Simulation summary

PBEsol + defect scattering theory run on TiSi (space group Pnma) (remark: not checked against measurements; this defect holds the excess only above a site fraction of about 6e-11 at 400 °C; only the initial slope, as a whole at.% may add far less) finished: residual resistivity per at.% of excess Si (dilute limit, with Si on Ti's site as the compensating defect) = 74.9 μΩ cm
transition-state theory on rev-vdW-DF2//r2SCAN+rVV10 run on amorphous Si3N4 with 4.3 NH2 and 4.3 NH per nm², reaction [CO2]H* + RuO4 → [CO2]ORuO2(OH)* at a full inhibitor layer of HCOOH (bound by HCOOH + NH2* → CHO2* + NH3; 4.3 per nm²), less one molecule per cell,, 1.16 nm² cell, gas at 10 Pa (remark: not checked against measurements; its edge-sharing tetrahedra may be unusually reactive; one patch of a glass that a learned potential made; the slab has a lower form; with estimated vibrations) finished: Arrhenius activation energy of the reaction from the adsorbed state (250 °C) = 0.57 eV, log10 of the rate constant of the reaction from the adsorbed state in s⁻¹ (250 °C) = 6.4, log10 of the reverse rate constant in s⁻¹ (250 °C) = -2.8, log10 of the reaction probability per collision (250 °C) = -5.1
r2SCAN+rVV10 run on a free-standing (001) film of 8 cation layers cut from non-polar orthorhombic (Pbcn) ZrO2, indexed on a 5.0 × 5.6 × 5.2 Å cell, bare (remark: this method missed its lab check; the Pbcn crystal isn't quite a minimum; the film left that phase as it relaxed, and what it became depends on the search) finished: change from the bulk in the spacing between cation layers 1 and 2 (counted from the surface, mean of both faces) = -13.0 %, change from the bulk in the spacing between cation layers 2 and 3 (counted from the surface, mean of both faces) = 7.3 %, change from the bulk in the spacing between cation layers 3 and 4 (counted from the surface, mean of both faces) = -11.1 %, change from the bulk in the spacing between cation layers 4 and 5 (counted from the surface, mean of both faces) = 7.0 %
r2SCAN+rVV10 run on MeSO3H adsorbed on Mo(110), with half a layer of O in threefold hollows (2×1), adsorbed without dissociation, 0.89/nm² (remark: at best metastable, as a reacted form is lower in r2SCAN+rVV10) finished: shortest bond from adsorbate O to surface Mo = 2.23 Å, shortest hydrogen bond (O-H···O, from the adsorbate's H to the acceptor) = 1.48 Å, largest change in O-H bond length on adsorption = 0.073 Å, largest change in S-O bond length on adsorption = -0.069 Å